DFT results

[r2SCAN+rVV10 shifted to the HSE06 gap] monoclinic Na3Nd2TbSe6 [No. 12]: long-wavelength limit of the optical refractive index n∞ = 2.39, high-frequency dielectric constant = 5.71, real refractive index (589 nm) = 2.56, Δn(λ → ∞) = 0.138, 589 nm birefringence = 0.187, direct absorption edge (α = 1 μm⁻¹) = 3.35 eV